DFT results

Calculations on Hf3Si8Ta3Ti2 (space group Pmm2) with PET-OMat-S (machine-learned potential) (remark: doubtful: the cell and its end members may not have kept one structure) yield a ΔH_mix relative to Ta3Ti5Si8 (Pmm2) and Ta3Hf5Si8 (Pmm2) of -1.744 meV/atom.